Computed values

When the reaction [C4H9S]* + Hf(NMe2)4 → NMe2* + [C4H9S]Hf(NMe2)3 (Hf(NMe2)4 = tetrakis(dimethylamido)hafnium) at a full inhibitor layer of butanethiol (bound by BuSH → C4H9S* + H*; 0.8 per nm²) on adsorbate-free amorphous HfO2 (surface cell area 1.19 nm², p = 10 Pa) is calculated with transition-state theory on r2SCAN+rVV10 (remark: not checked against measurements; no saddle was found; one patch of a glass that a learned potential made; the products lie above the transition state; with estimated vibrations), the decadic logarithm of the reaction probability per incident molecule at 250 °C is -1.9.
When the reaction Ru(EtCp)2 → C14H17Ru* + H* (by C-H scission, on the surface's metal atoms; Ru(EtCp)2 = bis(ethylcyclopentadienyl)ruthenium) at a full inhibitor layer of pentanenitrile (bound by BuCN → C5H8N* + ½ H2; 2.8 per nm²), less one molecule per cell, on bare TiN(100) slab (surface cell area 1.78 nm², p = 10 Pa) is calculated with transition-state theory on rev-vdW-DF2//r2SCAN+rVV10 (remark: not checked against measurements; its electronic state is in doubt; no saddle was found; the products lie above the transition state; with estimated vibrations), the decadic logarithm of the reaction probability per incident molecule at 250 °C is -7.6.
We ran transition-state theory on optB88-vdW//r2SCAN+rVV10 on the reaction W-[C4H11Si]* + MoCl5 → W-MoCl4* + [C4H11Si]Cl at a full inhibitor layer of butylsilane (bound by SiH3(nBu) → SiC4H11* + ½ H2; 4.7 per nm²) on W (110), bare (surface cell area 1.48 nm², p = 10 Pa) (remark: not checked against measurements; from a constrained structure, not a true saddle; the top is only an upper limit; the top may be a constrained point on the way into the layer; with estimated vibrations) and found that its decadic logarithm of the reaction probability per incident molecule at 400 °C is -5.2.
We ran transition-state theory on optB88-vdW//r2SCAN+rVV10 on the reaction MoCl5 → MoCl4* + Cl* at a full inhibitor layer of FC6H4NH2 (bound by FC6H4NH2 → C6H5NF* + ½ H2; 2.6 per nm²) on Mo (110), bare (surface cell area 1.54 nm², p = 10 Pa) (remark: not checked against measurements; from a constrained structure, not a true saddle; the inhibitors move aside, over an unknown barrier; with estimated vibrations) and found that its decadic logarithm of the reaction probability per incident molecule at 400 °C is -0.1.
When the reaction O-H* + Ru(EtCp)2 → O-Ru(EtCp)* + EtCpH (Ru(EtCp)2 = bis(ethylcyclopentadienyl)ruthenium) at a full inhibitor layer of pivalic acid (bound by tBuCOOH + OH* → C5H9O2* + H2O; 2.8 per nm²), less one molecule per cell, on amorphous SiO2 with 4.1 OH/nm² (surface cell area 1.45 nm², p = 10 Pa) is calculated with transition-state theory on HSE06-D3(BJ)//r2SCAN+rVV10 (remark: not checked against measurements; an unconfirmed saddle; one patch of a glass that a learned potential made; the slab has a lower form; with estimated vibrations), the decadic logarithm of the reaction probability per incident molecule at 250 °C is -20.5.